Calculated properties

Q: What does PET-MAD-S 1.6 (machine-learned potential) give for TiNbGe2Si2 (C2) (+0.5% uniaxial strain along [100])?
A: The elastic strain energy is 0.267 meV/atom and the uniaxial tensile stress (negative in compression) is 1.141 GPa.

Task: estimate the DFT-PBE result for CuGaSi (P4/nmm) (-4.5% biaxial strain in the (001) plane, other dimensions held) (remark: doubtful).
Answer: elastic strain energy 42.85 meV/atom

Q: What does PET-MAD-S 1.6 (machine-learned potential) give for BaSrSi4 (P2/m) (-0.75% biaxial strain in the (010) plane)?
A: The elastic strain energy is 0.769 meV/atom and the average in-plane stress (tensile positive) is -0.691 GPa.

Q: What does PET-OMat-S (machine-learned potential) give for In₂Ga₂P₃Sb (Amm2, No. 38) (applied [001]–[010] shear of +3%)?
A: The elastic strain energy is 2.866 meV/atom and the shear stress σs is 1.204 GPa.

Task: estimate the PBE+D3(BJ) result for BiSbSe₃ (Pnma, No. 62) (-1% [010] uniaxial strain).
Answer: elastic strain energy 0.545 meV/atom and uniaxial tensile stress (negative in compression) -0.639 GPa

Task: estimate the DFT-PBE result for Ba₂ZrPbO₆ (P4/mmm, No. 123) (-1% (110) biaxial strain).
Answer: elastic strain energy 2.850 meV/atom and average in-plane stress (tensile positive) -2.823 GPa

Q: What does DFT-PBE give for SnGe4 (R3m) (-1.2% biaxial strain in the (010) plane)?
A: The elastic strain energy is 3.166 meV/atom and the average in-plane stress (tensile positive) is -1.473 GPa.

Task: estimate the rev-vdW-DF2 result for alpha-SnSe (+2.25% [010] uniaxial strain).
Answer: elastic strain energy 1.718 meV/atom and uniaxial tensile stress (negative in compression) 0.978 GPa

Task: estimate the DFT-PBEsol result for CsLaS₂ (R-3m, No. 166) (+1% (0001) biaxial strain).
Answer: elastic strain energy 1.514 meV/atom and average in-plane stress (tensile positive) 0.774 GPa

Task: estimate the DFT-PBEsol result for Ca2RuO4 (Cmce) (+2% biaxial strain in the (001) plane) (remark: doubtful).
Answer: elastic strain energy 6.086 meV/atom and average in-plane stress (tensile positive) 4.142 GPa

Task: estimate the PET-MAD-S 1.6 (machine-learned potential) result for Ti6IrAu (Pm-3) (+1.5% uniaxial strain along [001]).
Answer: elastic strain energy 1.774 meV/atom and uniaxial tensile stress (negative in compression) 2.369 GPa

Task: estimate the DFT-PBEsol result for Na₂O (Fm-3m, No. 225) (+1.6% (110) biaxial strain).
Answer: elastic strain energy 1.967 meV/atom and average in-plane stress (tensile positive) 1.488 GPa

Task: estimate the PET-OMat-S (machine-learned potential) result for Ge3Si3N8 (P-6) (-1% uniaxial strain along [0001]).
Answer: elastic strain energy 1.516 meV/atom and uniaxial tensile stress (negative in compression) -4.203 GPa

Task: estimate the DFT-PBEsol result for ilmenite CdSnO₃ (+1.5% (11-20) biaxial strain).
Answer: elastic strain energy 3.378 meV/atom and average in-plane stress (tensile positive) 2.935 GPa

Q: What does PET-OMat-S (machine-learned potential) give for Nb₂CuAl (Pmmm, No. 47) (+1% (001) biaxial strain, out-of-plane dimension fixed)?
A: The elastic strain energy is 3.348 meV/atom and the average in-plane stress (tensile positive) is 3.157 GPa.

Q: What does PET-MAD-S 1.6 (machine-learned potential) give for TaVO₅ (P2₁/m, No. 11) (+2.4% (001) biaxial strain)?
A: The elastic strain energy is 8.232 meV/atom and the average in-plane stress (tensile positive) is 4.065 GPa.

Q: What does DFT-r2SCAN give for w-BN (P6₃mc, No. 186) (uniaxial [0001] strain of +3%, laterally clamped)?
A: The elastic strain energy is 16.23 meV/atom and the uniaxial tensile stress (negative in compression) is 28.11 GPa.

Q: What does PET-OMAD-S (machine-learned potential) give for a sheet of SnSb2Te4 (+2.4% biaxial strain in its plane)?
A: The elastic strain energy is 5.558 meV/atom and the mean normal membrane stress (tension positive) is 1.617 N/m.

Task: estimate the PET-OMAD-S (machine-learned potential) result for Sn2GeSeTe2 (P-3m1) (-1.6% biaxial strain in the (0001) plane).
Answer: elastic strain energy 2.333 meV/atom and average in-plane stress (tensile positive) -0.886 GPa

Q: What does PET-OMAD-S+D3(BJ) (machine-learned potential) give for Ga₂TeSe (P-6m2, No. 187) (-2% [11-20] uniaxial strain)?
A: The elastic strain energy is 2.482 meV/atom and the uniaxial tensile stress (negative in compression) is -1.593 GPa.

Q: What does PET-OMAD-S (machine-learned potential) give for rock-salt CaS (Fm-3m) (+1% uniaxial strain along [001])?
A: The elastic strain energy is 0.843 meV/atom and the uniaxial tensile stress (negative in compression) is 1.190 GPa.

Task: estimate the DFT-PBE result for Hf₂Ge (I4/mcm, No. 140) (+2% (001) biaxial strain, out-of-plane dimension fixed) (remark: doubtful).
Answer: elastic strain energy 14.59 meV/atom

Task: estimate the PET-OMAD-S (machine-learned potential) result for FeB-type TiSi (Pnma) (-1.2% biaxial strain in the (100) plane).
Answer: elastic strain energy 3.544 meV/atom and average in-plane stress (tensile positive) -3.330 GPa

Task: estimate the DFT-r2SCAN result for Ba2TiPbO6 (Amm2) (+1.5% biaxial strain in the (001) plane, other dimensions held).
Answer: elastic strain energy 5.496 meV/atom and average in-plane stress (tensile positive) 4.284 GPa

Q: What does SevenNet-l3i5 (machine-learned potential) give for PtAuIn₂Ge₂ (R-3m, No. 166) (uniaxial [11-20] strain of +1.6%, laterally clamped)?
A: The elastic strain energy is 1.497 meV/atom and the uniaxial tensile stress (negative in compression) is 1.327 GPa.

Q: What does DFT (LDA) give for a sheet of BO2N (-0.5% uniaxial strain in its plane, at right angles to a shortest lattice vector)?
A: The elastic strain energy is 0.250 meV/atom and the 2D uniaxial stress σ (positive in tension) is -0.760 N/m.

Q: What does rigid-ion Morse (force field) give for Ba₂SrTi₃O₉ (Cmmm, No. 65) (+2% (001) biaxial strain)?
A: The elastic strain energy is 6.516 meV/atom and the average in-plane stress (tensile positive) is 4.049 GPa.

Q: What does DFT-PBEsol give for TaNb₃C₂N₂ (I4/mmm, No. 139) (-1.5% (001) biaxial strain) (remark: doubtful)?
A: The elastic strain energy is 13.13 meV/atom.

Q: What does GFN1-xTB (tight binding) give for SnSi5 (I-4m2) (-3.6% uniaxial strain along [100], other dimensions held)?
A: The elastic strain energy is 14.01 meV/atom and the uniaxial tensile stress (negative in compression) is -5.438 GPa.

Q: What does SevenNet-l3i5+D3(BJ) (machine-learned potential) give for LiCaGaAs2 (P3m1) (-1.2% biaxial strain in the (0001) plane)?
A: The elastic strain energy is 1.671 meV/atom and the average in-plane stress (tensile positive) is -1.120 GPa.

Q: What does revTPSS give for Ru₄Ge₃C (R3, No. 146) (+1.5% [0001] uniaxial strain)?
A: The elastic strain energy is 2.589 meV/atom and the uniaxial tensile stress (negative in compression) is 4.129 GPa.

Task: estimate the PET-MAD-S 1.6+D3(BJ) (machine-learned potential) result for TiSi₄C₅ (R3m, No. 160) (+1% (0001) biaxial strain).
Answer: elastic strain energy 3.385 meV/atom and average in-plane stress (tensile positive) 5.008 GPa